Crystal & Symmetry & measured & Method & Remark & Result \\
\hline
TaPdTe3S & P3m1 & - & r2SCAN+D3(BJ) & - & lowest optical phonon at the zone centre (negative if imaginary) 24.48 cm⁻¹ \\
rock-salt NbC & Fm-3m & band gap = 0 eV (NaCl type, a metal, no gap) & r2SCAN meta-GGA & - & calculated band gap 0.00 eV \\
K2HfTaO6 & Fm-3m & - & HSE06 hybrid DFT & - & volume 13.5 Å³ per atom \\
ZnCuAgAu & F$\bar{4}$3m & - & DFT (PBEsol) & without LO-TO splitting & highest zone-center phonon frequency 177 cm⁻¹ \\